Computed values

## In-Ga-Zn oxide (amorphous, 1:4:1 metal atomic ratio), Ga atom (bonded to 6 O at 1.92 to 2.12 Å), defect-free, quenched sample 7
r2SCAN results
remark: such values missed their lab check; a learned potential made the glass; the sign means little, as η is near 1
⁷¹Ga NMR quadrupolar coupling parameter C_Q: -9.3 MHz
η (EFG): 0.96

## In-Ga-O in the amorphous phase (In:Ga at. ratio 1:5), Ga atom (bonded to 5 O; 3.43 Å from the defect) at an O vacancy holding one H (charge +1; as H on metal; the missing O was bonded to 3 Ga; nearest metals Ga at 1.7 Å, Ga at 2.1 Å, Ga at 2.2 Å, Ga at 3.4 Å and Ga at 3.6 Å)
LAK on r²SCAN geometries results
remark: such values missed their lab check; a learned potential made the glass; the structure isn't a minimum in HSE06; the sign means little, as η is near 1
⁷¹Ga NMR quadrupolar coupling parameter C_Q: -18.6 MHz

## Ga2O3 with an amorphous structure, Ga atom (bonded to 5 O; 2.80 Å from the defect) at interstitial H (charge +1; as a hydroxyl; nearest metals Ga at 2.5 Å, Ga at 2.5 Å, Ga at 2.6 Å, Ga at 2.8 Å and Ga at 2.8 Å)
r2SCAN results
remark: such values missed their lab check; a learned potential made the glass
⁷¹Ga NMR quadrupolar coupling parameter C_Q: 21.9 MHz
η (EFG): 0.12

## In-Ga-O in the amorphous phase (In:Ga at. ratio 1:2), Ga atom (bonded to 4 O at 1.81 to 1.90 Å), defect-free, quenched sample 3
HSE06 on r²SCAN geometries results
remark: such values missed their lab check; a learned potential made the glass
⁷¹Ga NMR quadrupolar coupling parameter C_Q: 22.0 MHz

## Ga-Zn-O in the amorphous phase (Ga:Zn at. ratio 1:2), Ga atom (bonded to 4 O; 3.35 Å from the defect) at an O vacancy holding one H (charge -1; as H on metal; the missing O was bonded to 1 Ga and 3 Zn; nearest metals Ga at 1.7 Å, Zn at 1.9 Å, Zn at 2.1 Å, Zn at 2.3 Å and Ga at 3.5 Å)
r2SCAN results
remark: such values missed their lab check; a learned potential made the glass; metals trap two of the electrons, and in HSE06 such forms are almost never as stable as charge +1
⁷¹Ga NMR quadrupolar coupling parameter C_Q: 11.1 MHz
η (EFG): 0.76

## Ga-Zn-O in the amorphous phase (Ga:Zn at. ratio 5:1), Ga atom (bonded to 4 O; 2.97 Å from the defect) at an O vacancy with one H 4.0 Å away (charge +1; as H on metal; the missing O was bonded to 3 Ga; the metals nearest to the vacant site are Ga at 1.7 Å, Ga at 2.1 Å, Ga at 2.4 Å, Ga at 3.0 Å and Ga at 3.4 Å)
HSE06 on r²SCAN geometries results
remark: such values missed their lab check; a learned potential made the glass; includes a lasting rearrangement of the glass
⁷¹Ga NMR quadrupolar coupling parameter C_Q: 41.9 MHz

## In-Ga-Zn oxide (amorphous, 2:3:1 metal atomic ratio), Ga atom (neighbours O at 1.85, 1.86 and 1.87 Å; H at 1.62 Å; nearest metal Ga at 3.05 Å; 1.62 Å from the defect) at an O vacancy holding one H (charge +1; as H on metal; the missing O was bonded to 2 In and 2 Ga; nearest metals Ga at 1.9 Å, Ga at 2.2 Å, In at 2.4 Å, In at 2.4 Å and Zn at 3.5 Å)
HSE06 on r²SCAN geometries results
remark: such values missed their lab check; a learned potential made the glass
⁷¹Ga NMR quadrupolar coupling parameter C_Q: 8.6 MHz
η (EFG): 0.44

## Ga-Zn-O in the amorphous phase (Ga:Zn at. ratio 1:1), Ga atom (bonded to 4 O; 1.82 Å from the defect) at an O vacancy (charge +2; the missing O was bonded to 2 Ga and 2 Zn; nearest metals Ga at 1.8 Å, Ga at 2.0 Å, Zn at 2.1 Å, Zn at 2.6 Å and Zn at 3.4 Å)
LAK on r²SCAN geometries results
remark: such values missed their lab check; a learned potential made the glass
⁷¹Ga NMR quadrupolar coupling parameter C_Q: 12.3 MHz

## Ga-Zn-O in the amorphous phase (Ga:Zn at. ratio 2:1), Ga atom (bonded to 4 O at 1.79 to 1.99 Å), defect-free, quenched sample 3
HSE06 on r²SCAN geometries results
remark: such values missed their lab check; a learned potential made the glass; the sign means little, as η is near 1
⁷¹Ga NMR quadrupolar coupling parameter C_Q: 21.4 MHz

## amorphous In-Ga oxide (In:Ga = 3:1), Ga atom (bonded to 4 O; 3.29 Å from the defect) at an O vacancy holding one H (charge -1; as H on metal; the missing O was bonded to 3 In and 1 Ga; nearest metals In at 1.9 Å, In at 2.0 Å, Ga at 2.1 Å, In at 2.7 Å and Ga at 3.7 Å)
r2SCAN results
remark: such values missed their lab check; a learned potential made the glass; it may ionize in a larger cell; metals trap two of the electrons, and in HSE06 such forms are almost never as stable as charge +1
⁷¹Ga NMR quadrupolar coupling parameter C_Q: 21.6 MHz
η (EFG): 0.84

## In-Ga-O in the amorphous phase (In:Ga at. ratio 1:1), Ga atom (bonded to 4 O; 3.94 Å from the defect) at interstitial H (charge -1; as a hydroxyl; nearest metals In at 2.4 Å, Ga at 2.6 Å, In at 2.8 Å, Ga at 3.1 Å and Ga at 3.3 Å)
r2SCAN results
remark: such values missed their lab check; a learned potential made the glass; metals trap two of the electrons, and in HSE06 such forms are almost never as stable as charge +1
⁷¹Ga NMR quadrupolar coupling parameter C_Q: 19.1 MHz
η (EFG): 0.89